DFT results

According to r2SCAN meta-GGA, Tl3TeO6(01-12) (R3) has a surface energy of 0.25 J/m².
According to r²SCAN+rVV10, HgSnS(10-2) (P21/m) has a surface energy of 0.28 J/m².
At the r2SCAN meta-GGA level, Ti4Be2C5(01-14) (P-3m1) shows a surface energy of 1.90 J/m².
According to r2SCAN meta-GGA, Ba2Mn3GaGeAs3(-112) (P1) has a surface energy of 0.59 J/m².
At the r²SCAN+rVV10 level, the (061) surface of Y6Bi5Te7 (C222) shows a surface energy of 0.61 J/m².
At the r²SCAN+rVV10 level, Hf2Ge3(011) (Pmmn) shows a surface energy of 1.51 J/m².
At the r2SCAN meta-GGA level, SrCo2Al9(001) (I41/amd) (no spin) shows a surface energy of 1.03 J/m².
At the r2SCAN meta-GGA level, Li4Nd3Ge4(110) (Immm) shows a surface energy of 1.07 J/m².
At the r²SCAN+rVV10 level, the (150) surface of C49 TiSi2 (Cmcm) shows a surface energy of 1.99 J/m².
According to r2SCAN meta-GGA, Sn4GeSbI(010) (Fdd2) has a surface energy of 0.31 J/m².
At the r2SCAN meta-GGA level, CsVN2(100) (Immm) shows a surface energy of 0.28 J/m².
At the DFT (PBEsol) level, the (11-26) surface of BiAsSe2 (R-3m) (remark: perhaps lowered by a distortion) shows a surface energy of 0.15 J/m².
According to r2SCAN meta-GGA, NaNiF5(011) (P212121) (no spin) has a surface energy of 0.34 J/m².
At the r2SCAN meta-GGA level, the (001) surface of EuDy2Ta2WN6 (Cmcm) shows a surface energy of 1.82 J/m².
At the r2SCAN meta-GGA level, HgGa4P4Se(11-23) (R3m) shows a surface energy of 0.75 J/m².
At the r2SCAN meta-GGA level, BeThO3(210) (Pm-3m) shows a surface energy of 0.56 J/m².